Relaxed structures from a DFT study of the ligand transfer F* + HCl → Cl* + HF, which hands Cl to a top Al atom (originally bonded to 6 F) on α-AlF3(01-12) at its sixfold site

They can include metastable forms and reference structures, such as a clean host or a free molecule. Learned potentials proposed many of the starting structures, and made any amorphous part.

A slab (Al48ClF144H), relaxed in r2SCAN+rVV10 with the first 56 atoms held:
194
Lattice="13.872 0 0 0.5614 13.8607 0 0 0 25" pbc="T T F"
F 6.68 0.451 6
F 13.616 0.451 6.001
F 3.353 3.916 6
F 10.285 3.914 6.001
F 6.958 7.379 6.001
F 13.898 7.383 6
F 3.633 10.847 6
F 10.57 10.849 6.001
F 1.965 0.369 7.363
F 8.901 0.369 7.363
F 3.991 1.794 7.396
F 10.927 1.794 7.397
F 5.574 3.834 7.363
F 12.509 3.834 7.362
F 0.663 5.26 7.395
F 7.6 5.259 7.396
F 2.246 7.3 7.363
F 9.181 7.299 7.362
F 4.272 8.725 7.396
F 11.207 8.725 7.395
F 5.854 10.765 7.363
F 12.791 10.765 7.363
F 0.944 12.19 7.396
F 7.88 12.19 7.396
Al 0.153 0.141 7.579
Al 7.089 0.141 7.579
Al 3.762 3.606 7.579
Al 10.697 3.606 7.58
Al 0.434 7.072 7.579
Al 7.37 7.071 7.579
Al 4.042 10.536 7.579
Al 10.978 10.537 7.579
Al 3.605 0.18 7.966
Al 10.541 0.18 7.967
Al 0.277 3.646 7.966
Al 7.214 3.645 7.967
Al 3.886 7.111 7.966
Al 10.822 7.111 7.965
Al 0.559 10.576 7.966
Al 7.494 10.576 7.966
F 6.93 1.913 8.076
F 13.866 1.913 8.076
F 2.002 3.298 8.083
F 8.938 3.297 8.086
F 3.603 5.378 8.076
F 10.539 5.378 8.075
F 5.611 6.763 8.085
F 12.546 6.763 8.082
F 7.211 8.843 8.075
F 14.147 8.843 8.077
F 2.283 10.227 8.084
F 9.219 10.228 8.083
F 3.883 12.308 8.076
F 10.819 12.308 8.077
F 5.891 13.693 8.084
F 12.827 13.693 8.084
F 4.147 3.341 9.423
F 0.816 6.801 9.421
F 7.746 6.808 9.425
F 4.418 10.271 9.425
F 11.358 10.266 9.416
F 1.099 13.727 9.417
F 8.024 13.738 9.426
F 11.061 3.358 9.456
F 3.292 0.604 9.616
F 10.227 0.6 9.614
F 6.917 4.065 9.622
F 13.834 4.083 9.606
F 3.571 7.534 9.615
F 10.508 7.518 9.616
F 7.177 10.998 9.615
F 14.118 10.998 9.616
F 5.454 0.6 10.885
F 12.398 0.591 10.862
F 0.683 2.012 10.86
F 7.603 2.017 10.897
F 2.138 4.069 10.851
F 9.072 4.065 10.939
F 4.276 5.483 10.891
F 11.213 5.473 10.936
F 5.734 7.533 10.874
F 12.676 7.521 10.867
F 0.945 8.942 10.886
F 7.88 8.95 10.888
F 2.408 10.991 10.882
F 9.341 10.996 10.869
F 4.554 12.414 10.887
F 11.495 12.405 10.867
Al 0.272 0.274 11.129
Al 7.21 0.278 11.146
Al 3.884 3.743 11.14
Al 0.552 7.202 11.136
Al 7.487 7.208 11.143
Al 4.161 10.674 11.142
Al 11.094 10.671 11.129
Al 10.824 3.732 11.215
Al 10.682 0.271 11.348
Al 0.426 3.742 11.319
Al 10.958 7.208 11.349
Al 3.742 0.283 11.354
Al 7.356 3.747 11.368
Al 4.024 7.214 11.35
Al 0.693 10.673 11.35
Al 7.631 10.678 11.352
F 3.489 2.048 11.614
F 10.435 2.021 11.622
F 5.594 3.425 11.616
F 12.565 3.397 11.606
F 7.093 5.513 11.616
F 14.051 5.5 11.619
F 2.27 6.887 11.611
F 9.201 6.893 11.616
F 3.772 8.976 11.617
F 10.706 8.976 11.592
F 12.812 10.35 11.608
F 5.876 10.354 11.615
F 7.377 12.44 11.614
F 14.321 12.437 11.614
F 2.548 13.818 11.612
F 9.487 13.805 11.607
F 6.889 0.734 12.882
F 13.836 0.752 12.863
F 3.558 4.205 12.887
F 7.162 7.676 12.877
F 14.114 7.652 12.879
F 3.853 11.141 12.88
F 10.783 11.132 12.862
F 0.899 3.474 13.029
F 10.561 4.127 12.964
F 4.113 0.018 13.079
F 7.714 3.478 13.09
F 4.412 6.944 13.071
F 11.368 6.987 13.055
F 1.081 10.388 13.068
F 8.019 10.417 13.075
F 11.657 13.839 13.056
F 12.73 4.138 14.235
F 9.059 0.643 14.327
F 11.222 2.099 14.391
F 4.208 2.153 14.424
F 5.711 4.083 14.448
F 7.861 5.624 14.429
F 2.39 7.571 14.392
F 9.318 7.605 14.388
F 4.54 9.082 14.419
F 11.488 9.084 14.393
F 6.005 11.038 14.423
F 12.941 11.027 14.417
F 1.207 12.533 14.37
F 8.156 12.548 14.442
Al 0.357 0.401 14.508
Al 7.319 0.425 14.532
F 2.098 0.625 14.453
Al 3.971 3.889 14.538
F 0.946 5.614 14.525
Al 0.649 7.369 14.531
Al 7.583 7.355 14.525
Al 4.264 10.819 14.529
Al 11.195 10.811 14.509
Al 10.984 3.857 14.703
Al 0.547 3.849 14.795
Al 3.877 0.398 14.927
Al 10.798 0.403 14.898
Al 7.506 3.866 14.933
Al 4.157 7.338 14.907
Al 11.081 7.349 14.884
Al 0.833 10.802 14.906
Al 7.771 10.797 14.923
F 10.775 5.593 15.032
F 5.676 0.109 15.091
F 12.616 0.086 15.112
F 0.232 2.074 15.078
F 9.282 3.565 15.107
F 3.84 5.536 15.129
F 5.949 7.036 15.104
F 12.901 7.039 15.105
F 0.534 9.005 15.148
F 7.448 9 15.133
F 2.633 10.498 15.095
F 9.572 10.486 15.097
F 4.136 12.461 15.143
F 11.065 12.459 15.081
F 7.197 2.058 15.151
F 2.315 3.596 15.153
F 11.627 3.684 16.422
F 13.89 4.16 16.442
F 3.586 0.819 16.509
H 12.651 3.911 16.548
F 7.182 4.292 16.507
F 3.828 7.746 16.485
F 10.804 7.773 16.469
F 0.562 11.248 16.484
F 7.472 11.2 16.506
Cl 10.307 0.828 16.937

A slab (Al48ClF143), relaxed in r2SCAN+rVV10 with the first 56 atoms held:
192
Lattice="13.872 0 0 0.5614 13.8607 0 0 0 25" pbc="T T F"
F 6.68 0.451 6
F 13.616 0.451 6.001
F 3.353 3.916 6
F 10.285 3.914 6.001
F 6.958 7.379 6.001
F 13.898 7.383 6
F 3.633 10.847 6
F 10.57 10.849 6.001
F 1.965 0.369 7.363
F 8.901 0.369 7.363
F 3.991 1.794 7.396
F 10.927 1.794 7.397
F 5.574 3.834 7.363
F 12.509 3.834 7.362
F 0.663 5.26 7.395
F 7.6 5.259 7.396
F 2.246 7.3 7.363
F 9.181 7.299 7.362
F 4.272 8.725 7.396
F 11.207 8.725 7.395
F 5.854 10.765 7.363
F 12.791 10.765 7.363
F 0.944 12.19 7.396
F 7.88 12.19 7.396
Al 0.153 0.141 7.579
Al 7.089 0.141 7.579
Al 3.762 3.606 7.579
Al 10.697 3.606 7.58
Al 0.434 7.072 7.579
Al 7.37 7.071 7.579
Al 4.042 10.536 7.579
Al 10.978 10.537 7.579
Al 3.605 0.18 7.966
Al 10.541 0.18 7.967
Al 0.277 3.646 7.966
Al 7.214 3.645 7.967
Al 3.886 7.111 7.966
Al 10.822 7.111 7.965
Al 0.559 10.576 7.966
Al 7.494 10.576 7.966
F 6.93 1.913 8.076
F 13.866 1.913 8.076
F 2.002 3.298 8.083
F 8.938 3.297 8.086
F 3.603 5.378 8.076
F 10.539 5.378 8.075
F 5.611 6.763 8.085
F 12.546 6.763 8.082
F 7.211 8.843 8.075
F 14.147 8.843 8.077
F 2.283 10.227 8.084
F 9.219 10.228 8.083
F 3.883 12.308 8.076
F 10.819 12.308 8.077
F 5.891 13.693 8.084
F 12.827 13.693 8.084
F 4.139 3.34 9.424
F 11.075 3.34 9.424
F 0.812 6.804 9.424
F 7.748 6.805 9.424
F 4.42 10.27 9.425
F 11.357 10.268 9.423
F 1.094 13.735 9.423
F 8.028 13.734 9.424
F 3.296 0.603 9.616
F 10.231 0.603 9.616
F 6.902 4.067 9.617
F 13.839 4.067 9.616
F 3.575 7.533 9.616
F 10.511 7.533 9.615
F 7.183 10.997 9.616
F 14.119 10.998 9.616
F 5.459 0.597 10.883
F 12.395 0.596 10.879
F 0.67 2.015 10.883
F 7.604 2.014 10.885
F 2.13 4.061 10.881
F 9.066 4.061 10.881
F 4.277 5.48 10.883
F 11.214 5.48 10.882
F 5.739 7.527 10.879
F 12.675 7.527 10.88
F 0.949 8.945 10.885
F 7.886 8.945 10.886
F 2.411 10.992 10.88
F 9.347 10.991 10.878
F 4.559 12.41 10.884
F 11.494 12.409 10.881
Al 0.275 0.275 11.14
Al 7.211 0.275 11.143
Al 3.882 3.741 11.142
Al 10.818 3.74 11.143
Al 0.555 7.205 11.142
Al 7.491 7.205 11.141
Al 4.163 10.671 11.143
Al 11.099 10.67 11.141
Al 3.746 0.278 11.353
Al 10.682 0.277 11.352
Al 0.417 3.743 11.354
Al 7.353 3.743 11.353
Al 4.026 7.209 11.353
Al 10.962 7.208 11.352
Al 0.698 10.674 11.353
Al 7.634 10.674 11.354
F 3.495 2.041 11.615
F 10.431 2.041 11.614
F 5.599 3.42 11.612
F 12.536 3.419 11.612
F 7.103 5.506 11.614
F 14.04 5.506 11.615
F 2.272 6.884 11.611
F 9.208 6.884 11.611
F 3.776 8.972 11.615
F 10.712 8.972 11.614
F 5.881 10.35 11.613
F 12.816 10.35 11.612
F 7.384 12.437 11.615
F 14.321 12.437 11.614
F 2.553 13.814 11.61
F 9.489 13.813 11.609
F 6.907 0.733 12.881
F 13.844 0.739 12.876
F 3.575 4.206 12.879
F 10.516 4.208 12.879
F 7.184 7.668 12.877
F 14.122 7.666 12.88
F 3.856 11.135 12.88
F 10.789 11.134 12.877
F 4.134 0.003 13.071
F 11.072 -0.001 13.068
F 0.807 3.471 13.073
F 7.741 3.47 13.071
F 4.415 6.936 13.071
F 11.353 6.935 13.07
F 1.089 10.402 13.071
F 8.027 10.407 13.074
F 2.121 0.624 14.422
F 9.063 0.626 14.397
F 4.263 2.14 14.402
F 11.196 2.134 14.376
F 5.728 4.089 14.419
F 12.663 4.084 14.424
F 0.932 5.603 14.425
F 7.87 5.604 14.412
F 2.399 7.552 14.423
F 9.336 7.553 14.416
F 4.542 9.071 14.409
F 11.478 9.07 14.407
F 6.009 11.023 14.415
F 12.943 11.022 14.41
F 1.218 12.535 14.415
F 8.158 12.536 14.436
Al 0.38 0.41 14.525
Al 7.316 0.412 14.533
Al 3.985 3.876 14.529
Al 10.921 3.876 14.53
Al 0.656 7.341 14.531
Al 7.593 7.34 14.527
Al 4.266 10.809 14.531
Al 11.201 10.806 14.526
Al 3.887 0.396 14.915
Al 10.818 0.402 14.916
Al 0.556 3.855 14.921
Al 7.492 3.859 14.916
Al 4.165 7.325 14.916
Al 11.099 7.325 14.914
Al 0.834 10.788 14.914
Al 7.771 10.787 14.922
F 5.685 0.092 15.095
F 12.616 0.087 15.08
F 0.252 2.052 15.13
F 7.196 2.057 15.132
F 2.357 3.554 15.101
F 9.292 3.56 15.09
F 3.863 5.523 15.134
F 10.8 5.524 15.133
F 5.965 7.022 15.097
F 12.9 7.025 15.1
F 0.534 8.989 15.128
F 7.472 8.986 15.125
F 2.637 10.489 15.104
F 9.576 10.49 15.108
F 4.144 12.455 15.136
F 11.078 12.46 15.123
F 3.597 0.824 16.492
F 0.263 4.269 16.501
F 7.2 4.281 16.494
F 3.874 7.749 16.495
F 10.805 7.75 16.492
F 0.534 11.21 16.492
F 7.468 11.195 16.502
Cl 10.445 0.96 16.946
